Computed values

According to B3LYP-D4/C-PCM, the second transition state in the aqueous cleavage of the Si-O bond of SiF3-OAs(OH)2 (a cluster model of arsenic-doped oxide) by HF with H3O⁺ (3 further explicit waters, etchant at 1 mol/L, its parts already together, associative path; at this point: 2 H transfers) has an internuclear distance of the scissile Si–O bond to the leaving group of 1.700 Å and a magnitude of the imaginary frequency ν‡ of 519 1/cm.

According to DD-RSH-CAM, Si on Sn's site in rutile SnO2 in P42/mnm has a lower end of the stable charge-state range of 0.00 e.

According to r2SCAN+rVV10, HfO2:Zr (Pca2₁, Zr on 25% of cation sites) (fully relaxed, single Hf24Zr8O64 SQS) has a cell volume divided by the number of cation sites of 33.30 Å3 and a ⟨δ_polar⟩ of the anions from fluorite sites of 0.287 Å.

According to r2SCAN on r2SCAN+rVV10 geometries, a surface Ru atom (bonded to 2 H and 9 Ru; 0.1 Å below the adsorbate-free surface's top heavy atom) beside intact adsorbed NH2 on H_fcc/Ru(0001) at θ_H = 1 (areal coverage of 0.99 per square nanometer) (remark: at best metastable, as a reacted form is lower; a bond of the surface opens) has a ground-state q_Bader(Ru) of 0.15 e and a final-state Bader charge of Ru, including the core-hole charge of -0.17 e.

At the r2SCAN with HSE06 band edges level, Ru at an interstitial site in rhombohedral FOY (remark: a lower state may be missing; the carriers may be the host's own; a charge may not be stable) shows a highest stable charge state of 5 e.

According to PBE0-D3(BJ)//ωB97X-D3(BJ), the gas-phase dissociative electron attachment e⁻ + Zn(NEt2)2 → Zn(NEt2) + NEt2⁻ (remark: not checked against measurements) has a thermochemical threshold at 0 K of 2.42 eV.

At the ωB97M-V/SMD//B3LYP-D4 level, the aqueous cleavage of the Si-Si bond of Si(OH)3-SiH3 (a cluster model of silicon) by HF2⁻ (no further explicit waters, etchant at 1 mol/L, associative path) (remark: this method missed its lab check; the change with temperature is unreliable; B3LYP-D4 and ωB97M-V disagree, so the saddle may be misplaced; with so few waters the separated reactants lie too high, so the etchant seems too reactive) shows a Gibbs free energy barrier at 80 °C (largest rise from the reactants or any preceding minimum) of 41.1 kJ mol⁻¹ and a common logarithm of the transition-state theory (TST) rate per bond per second in 1 molar etchant at 80 °C of 6.8.

At the rev-vdW-DF2 level, Ga adatom on free-standing monolayer GaS (remark: such values missed their lab check) shows a charge-state transition level (+/0) referenced to the VBM of 1.88 eV, a charge-state transition level (+/0) under the CBM of 0.55 eV, an ε(+1/0) − E_vac of -4.57 eV, a charge-state transition level (0/-) referenced to the VBM of 2.16 eV, a charge-state transition level (0/-) under the CBM of 0.27 eV and an ε(0/-1) − E_vac of -4.29 eV.

According to hybrid DFT (HSE06), In on a lattice site in Si (charge 0, spin 1/2, about Cs symmetry, nucleus: Si with 3 Si at 2.33 Å and 1 In at 2.60 Å, with the most spin) (remark: the cell is far too small for this state; the isotropic part lacks core polarization) has a ²⁹Si HFC Axx (principal value of smallest magnitude) of -3.91 MHz, a middle principal silicon-29 HFC value by magnitude of -4.05 MHz and a largest-magnitude principal component of A(²⁹Si) of -67.2 MHz.

According to RPBE on r2SCAN+rVV10 geometries, one Ir atom on free-standing pristine monolayer 1H-WSe2, at 6% biaxial tension (remark: the same calculation in r2SCAN+rVV10 missed its lab check) has a depth of the deepest binding site below the free-atom energy (positive if bound) of 4.32 eV and a saddle-point energy for passing through, measured from the free-atom limit of -2.86 eV.

According to ωB97X-D3(BJ), gaseous WCl3Br⁺ (doublet, cation of: bromotrichlorotungsten) has a W–Cl distance (center to ligand) of 2.177 Å, a r(W-Br) of 2.312 Å, a smallest Br–W–Cl valence angle of 107 °, a ∠(Br–W–Cl)_max of 113 °, a smallest ∠(Cl–W–Cl) of 107 ° and a largest Cl–W–Cl bond angle of 116 °.

At the B3LYP-D4/C-PCM with no outer waters level, the aqueous species Fe(C2O4)(H2O)4⁺ (octahedral, sextet, ligand bound by 2 carboxyl O; ligand, in any protonation state: oxalate) shows a maximum harmonic vibrational wavenumber of 3811 1/cm.

At the r2SCAN+rVV10//rev-vdW-DF2 level, NH adsorbed on Al/Ni-terminated NiAl(110) (remark: the same calculation in rev-vdW-DF2 missed its lab check) shows a formation energy relative to NH3(g) and H2(g) of -0.35 eV.

According to PBEsol on rescaled r2SCAN geometries, migration of the H interstitial in Si2Zr in Cmcm, #63 (remark: not checked against measurements) has a diffusion barrier in the (010) plane without zero-point correction of 0.28 eV and a migration energy Em within the (010) plane including r2SCAN ZPE of 0.23 eV.

According to HSE06-D3(BJ)//r2SCAN+rVV10, the reaction Al* + PMe3(g) → Al(PMe3)* at a top Al atom (originally bonded to 5 F) on 5-coordinate surface site on α-AlF3(01-12) (1.92 nm² surface cell) (remark: not checked against measurements) has a reaction energy ΔE for taking up the ligand of -2.12 eV.

According to r2SCAN on r2SCAN+rVV10 geometries, a Sn atom (bonded to 4 Mo of the surface) of reacted SnCl4 (split into Sn (on Mo) and 4 × Cl (on Mo)) on bare Mo(110) (coverage 0.89 per nm²) (remark: other products may be lower) has a ground-state q_Bader(Sn) of 0.00 e, a final-state Bader charge of Sn, including the core-hole charge of -0.27 e and an increase in the adsorbate's Bader electron population with the core hole (an overestimate of the charge transfer) of 1.25.

At the r2SCAN+rVV10 level, MgO in the rock-salt structure with Be occupying 3 of the 16 Mg sites in the cell (stress-free, lowest-energy arrangement identified) (remark: not checked against measurements) shows an energy with respect to 0.812 rock-salt MgO + 0.188 wurtzite BeO of 231.2 meV per formula unit.

At the ωB97M-V//ωB97X-D3(BJ) level, removal of one neutral fluorine atom from gaseous GeF3⁻ to leave GeF2⁻ (remark: not checked against measurements) shows a fragmentation energy at 0 K of 5.87 eV.

According to DFT-PBEsol, wurtzite AlN alloyed with Dy at 4.17% of the cation sites (fully relaxed, single Al46Dy2N48 SQS) (remark: not checked against measurements) has a unit-cell dimension a of 3.141 Å and a c-axis lattice constant of 5.013 Å.

According to DFT-PBEsol, a H-on-N substitution in GaN (uncharged defect, hydrogen relaxed away from the ideal site, effectively an interstitial with an adjacent vacancy) (remark: from a small supercell, whose images affect the defect strongly) has a d(H–Ga) for the 2 closest Ga neighboring H or its starting site of 1.67 Å, a k_stretch(H–Ga) for the 2 nearest Ga neighbouring H or its starting site of 4.0 eV/Å², a d(H–N) for the 3 closest N neighboring H or its starting site of 2.55 Å, a k_stretch(H–N) for the 3 nearest N neighbouring H or its starting site of 2.2 eV/Å², a 4th shortest H···N contact distance among N atoms adjacent to H or to its initial position of 2.56 Å and a H–N bond-stretching force constant (4th closest N atom among the neighbours of H and of its original site) of 2.2 eV/Å².

At the scalar-relativistic MP2 level, an isolated pair of neutral Sn and Pb atoms (lowest electronic state found, relative to the separate atoms) (remark: not checked against measurements; lacks spin-orbit coupling, which matters here) shows an E_int at R = 1.2 Å of 144.9 eV, an E_int at R = 1.3 Å of 92.82 eV, an E_int at R = 1.4 Å of 59.62 eV, an E_int at R = 1.5 Å of 38.23 eV, an E_int at R = 1.6 Å of 24.31 eV and an E_int at R = 1.8 Å of 9.085 eV.

At the scalar-relativistic r2SCAN level, the oxygen–silver neutral-atom pair in isolation (lowest electronic state found, unrestricted calculation) shows a net unpaired electron count at an internuclear distance of 0.2 Å of 1, a net unpaired electron count at an internuclear distance of 0.25 Å of 1, a net unpaired electron count at an internuclear distance of 0.3 Å of 1, a net unpaired electron count at an internuclear distance of 0.35 Å of 1, a net unpaired electron count at an internuclear distance of 0.4 Å of 1 and a net unpaired electron count at an internuclear distance of 0.45 Å of 1.

At the hybrid DFT (HSE06) level, C on N's site next to interstitial H in beta-Si3N4 in P63/m (in its lowest form at each charge) (remark: the pair may not be bound; not checked against measurements) shows a charge-state transition level (0/2-) referenced to the VBM of 4.60 eV, a linear pressure coefficient of ε(0/-2) − E_VBM of 11 meV/GPa and a pressure dependence of the (0/-2) level depth below EC, d(EC − ET)/dP of 2 meV/GPa.

According to HSE06-D3(BJ)//r2SCAN+rVV10, tricarbonyl(trimethylenemethane)ruthenium adsorbed on a full inhibitor layer of 3-hexyne (bound by hexyne + H* → C6H11*; 2.8 per nm²), less one molecule per cell, on Cu2O(100) with 5.6 bridging OH per nm² (a model of copper's native oxide) (1.43 nm² cell) (remark: not checked against measurements) has an energy change on adsorption of the intact molecule (negative if bound) of -0.90 eV.

At the ωB97X-D3(BJ) level, the vapor-phase conversion of RuCl2(CO)3 and Si2H6 into RuHCl(CO)3 and SiH3SiH2Cl by exchange of ligands shows a length of the reacting Ru–Cl bond in the first reactant of 2.31 Å, a Ru–Cl Mayer bond order in the first reactant (reacting bond) of 0.95, a q_Hirshfeld(Ru) in the first reactant of 0.39 e, a reacting Si-H bond distance in reactant 2 of 1.49 Å, a Mayer bond order in reactant 2 of the Si–H bond involved in the reaction of 0.95 and a Hirshfeld atomic charge of Si at the reaction center in reactant 2 of 0.2 e.

According to CCSD(T)//ωB97X-D3(BJ), the gas-phase DI process e⁻ + PH2(NH2) → 2e⁻ + PH2⁺ + NH2 (remark: not checked against measurements) has a thermochemical threshold at 0 K of 12.95 eV.

At the CCSD(T)//ωB97X-D3(BJ) level, the splitting of a free ZrClI molecule into neutral ZrCl and I fragments (remark: not checked against measurements; a ground state's spin is unsure) shows a bond dissociation energy at 0 K of 3.97 eV.

At the hybrid DFT (HSE06) level, polar orthorhombic (Pca21) HfO2 with Te on 6.25% of the cation sites (stress-free, one quasi-random Hf30Te2O64 cell) (remark: not checked against measurements) shows a calculated band gap (counting any defect levels) of 4.9 eV.

At the r2SCAN+rVV10//rev-vdW-DF2 level, the CH3O adlayer on the Si-terminated CoSi2(111) surface (surface cell area 1.12 nm²) (remark: not checked against measurements; the surface itself rearranges; at best metastable in rev-vdW-DF2; may be far too high, as forms that rebuild the surface were set aside) shows a mean formation energy per adsorbate at 13.5 per nm², referenced to CH4(g), H2O(g) and H2(g) of 1.16 eV.

At the r2SCAN ΔSCF level, a N-on-O substitution complexed with a S-on-O substitution in α-quartz O2Si (charge +1, atom: Si with 3 O at 1.59 to 1.61 Å and 1 S at 2.29 Å, 2.3 Å from the defect) (remark: such values missed their lab check; the frozen core may make Si's shifts 10 to 20% too large) shows a ΔEB(Si 2p) relative to the perfect crystal of 0.97 eV, a Si 2p BE shift due to initial-state effects, relative to the perfect lattice of 1.56 eV and a screening contribution to the Si 2p binding-energy shift with respect to the pristine crystal of -0.59 eV.

At the PBE0-D3(BJ)//ωB97X-D3(BJ) level, gaseous ReO(NH2) (name: amidooxorhenium) (remark: the singlet is spin-contaminated, so the true gap is probably about twice this) shows a triplet-to-singlet electronic energy change of 0.31 eV.

According to RPBE//rev-vdW-DF2, Ti(CH3CH(CH3)O)4(NH3) adsorbed on N/Ti-terminated TiN(100) (remark: the same calculation in rev-vdW-DF2 missed its lab check) has a ΔEf (vs. Ti(s), CH4(g), H2O(g), NH3(g), H2(g)) of 6.64 eV.